At the r2SCAN level, W on Ga's site with added H near the interface of amorphous Al2O3 on β-Ga2O3(-201) (2.3 Å into β-Ga2O3 from interface 1) (remark: one site in one model; shallow levels aren't counted; the passivant doesn't stay bonded at the defect; its depth differs with its charge) shows a favored defect charge state with the Fermi level at EV of β-Ga2O3 of 4 e and a stable defect charge with Fermi energy at the conduction band bottom of β-Ga2O3 of 2 e.